Calculated properties

With r2SCAN+rVV10, we obtain for one Cl atom on free-standing monolayer h-BN with a four-atom hole (one N and its three neighbours) whose 6 rim atoms each carry one H (where it lands) a maximum atomic displacement in the sheet of 0.30 angstrom and a net spin moment of 1 μB.